{"compound": "RhIrPd", "space_group": "P-3m1", "method": "r²SCAN", "plasma frequency [eV]": 7.00, "√⟨v_F²⟩ [×10⁵ m/s]": 4.33, "λ × ρ0 [×10⁻¹⁶ Ω m²]": 5.13, "ħω_p,min [eV]": 5.16, "highest plasma frequency ωp in any direction [eV]": 7.76, "electrical resistivity times electron mean free path (ρ·λ) for transport along the best axis [×10⁻¹⁶ Ω m²]": 4.26}